PBEsol on r2SCAN geometries gives an extra Y atom in amorphous AlN (charge +1, mean over cells) (remark: not checked against measurements; a learned potential made the glass; a lower path may be missing) a ΔE‡ for 10 Å migration from the lowest-energy site of 4.22 eV.
DD-PBE0 on r2SCAN geometries gives an extra Cd atom in porous organosilicate glass (SiCOH) with two methyl groups to three Si (charge 0, mean over cells) (remark: not checked against measurements; the glass is a bond-switching model) a ΔE‡ for 10 Å migration from the lowest-energy site of 0.04 eV.
r²SCAN gives Ir interstitial in a-In2O3 (total charge -1, sample mean over the set of cells) (remark: not checked against measurements; a learned potential made the glass; charge or spin leaves the guest in some cells; an electronic state is unsure; a lower path may be missing) a ΔE‡ for 10 Å migration from the lowest-energy site of 3.15 eV.
r²SCAN gives Li interstitial in a-GeS2 (total charge +1, sample mean over the set of cells) (remark: not checked against measurements; a learned potential made the glass; the guest binds to a flaw of the glass in some cells) a ΔE‡ for 10 Å migration from the lowest-energy site of 0.38 eV.
r2SCAN+rVV10 on r2SCAN geometries predicts that Ru interstitial in a-TiSi2O6 (total charge 0, sample mean over the set of cells) (remark: not checked against measurements; a learned potential made the glass; an electronic state is unsure; charge or spin leaves the guest in some cells; a saddle is unconfirmed; a lower path may be missing) has a ΔE‡ for 10 Å migration from the lowest-energy site of 1.59 eV.
PBEsol on r2SCAN geometries predicts that an extra cobalt atom in organosilicate glass (SiCOH) with one methyl group per three Si (total charge +1, sample mean over the set of cells) (remark: not checked against measurements; the glass is a bond-switching model) has a ΔE‡ for 10 Å migration from the lowest-energy site of 0.75 eV.
PBEsol on r2SCAN geometries gives an extra scandium atom in organosilicate glass (SiCOH) with one methyl group per three Si (total charge +1, sample mean over the set of cells) (remark: not checked against measurements; the glass is a bond-switching model; a saddle is unconfirmed; an electronic state is unsure) a ΔE‡ for 10 Å migration from the lowest-energy site of 2.81 eV.
DD-PBE0 on r2SCAN geometries predicts that an extra Ni atom in phosphosilicate glass with one P to eight Si (charge +1, mean over cells) (remark: not checked against measurements; the glass is a bond-switching model) has a ΔE‡ for 10 Å migration from the lowest-energy site of 1.14 eV.